Task: estimate the r2SCAN+rVV10 result for the etch step (*Ge)(*GeH)(*Si)SiF + HF(g) → (*Ge)(*GeH)SiF2 + *SiH (HF breaking the Si-Si back bond) on Si0.5Ge0.5(100)-(2×1):H (one H per dimer atom) (initial d(Si–F) = 1.61 Å, d(Si–Si) = 2.36 Å, d(Si–Ge) = 2.40 and 2.46 Å at the reacting Si, 2.36 Å bond cleaved, 1.22 nm² supercell) (remark: not checked against measurements; one random arrangement of the alloy).
Answer: energy of adsorption before reaction (negative = favourable) -0.39 eV and E(product) − E(separated reactants) -0.98 eV

Q: What does ωB97M-V//r2SCAN+rVV10 with a CCSD(T) cluster correction give for the reaction O-SiH(NMe2)2* + NH3 → O-SiH(NH2)(NMe2)* + HNMe2 (co-reactant's ligand exchange; following O-H* + SiH(NMe2)3 → O-SiH(NMe2)2* + HNMe2; the grafted Si is bonded to one O of the surface) on α-cristobalite SiO2(101) with 4.9 single silanols per nm² (1.63 nm² cell) (remark: not checked against measurements)?
A: The ΔE_ads before reaction (negative if bound) is -0.66 eV, the E(separated products) − E(separated reactants) is 0.23 eV, the energy of the adsorbed products relative to the separated reactants, before desorption is -0.52 eV and the product desorption energy is 0.75 eV.

Q: What does RPBE//r2SCAN+rVV10 give for the etch step H2O2(g) → H2O (near the surface, with no covalent bond to it) + O (on its neighbour Si and a further Si), with the surface's Si-Si parted (the first reaction of H2O2 near the Si-Si back bond of (*Ge)(*Si)(*SiH)SiH; Ge in place of one of the site's Si neighbours) on Si(100)-(2×1), with one H on each dimer atom (1.18 nm² cell) (remark: not checked against measurements)?
A: The adsorption energy of the reactant in the initial state, negative when bound is 0.14 eV and the E(product) − E(separated reactants) is -3.94 eV.

Task: estimate the HSE06-D3(BJ)//r2SCAN+rVV10 with a CCSD(T) cluster correction result for the reaction SiH4(g) + Cl* → H* + SiH3Cl(g) (exchange with a surface group; the two bonds swap partners) at a surface Ge atom on Cl-passivated Ge(111) (surface cell area 1.25 nm²) (remark: not checked against measurements).
Answer: ΔE_ads before reaction (negative if bound) -0.17 eV, E(separated products) − E(separated reactants) -0.26 eV, energy of the adsorbed products relative to the separated reactants, before desorption -0.55 eV and product desorption energy 0.29 eV

Task: estimate the HSE06-D3(BJ)//r2SCAN+rVV10 result for the ligand transfer F* + HCl → Cl* + HF, which hands Cl to a top Zr atom (originally bonded to 6 F) on β-ZrF4(100) (1.54 nm² cell) (remark: not checked against measurements).
Answer: adsorption energy of the reactant in the initial state, negative when bound -0.56 eV, energy of reaction between the separated reactants and the separated products 0.18 eV, ΔE from separated reactants to adsorbed products, prior to desorption -0.20 eV and E_des of the gaseous product 0.38 eV

Task: estimate the RPBE//r2SCAN+rVV10 result for the reaction NH3(g) → NH2* + H* (dissociative adsorption) at two neighbouring top atoms (bare C and bare C) on 4H-SiC (000-1) surface with the remaining sites H-covered (surface cell area 0.98 nm²) (remark: not checked against measurements).
Answer: ΔE_ads before reaction (negative if bound) -0.58 eV and energy of the product relative to the separated reactants -2.47 eV

Task: estimate the RPBE//r2SCAN+rVV10 result for the etch step (*N)2(*NH)SiF + HF(g) → (*N)2SiF2···*NH2 (HF adding across the Si-N back bond (to *NH), with a neighbouring group of the surface as the proton's relay) on β-Si3N4(0001) with 6.0 OH and 6.0 NH per nm² (1.50 nm² cell) (remark: not checked against measurements; the surface is metastable, as it has a lower form).
Answer: energy of adsorption before reaction (negative = favourable) -0.26 eV and E(product) − E(separated reactants) 0.81 eV

Task: estimate the HSE06-D3(BJ)//r2SCAN+rVV10 result for the reaction AsH3(g) → AsH2* + H* (dissociative adsorption; AsH2 goes to the Si atom and H to the Sn atom) at the two atoms of one dimer (bare Si and bare Sn) on clean Si(001) 2×1 (surface cell area 2.36 nm²) (remark: not checked against measurements).
Answer: ΔE_ads before reaction (negative if bound) -1.32 eV and energy of the product relative to the separated reactants -1.82 eV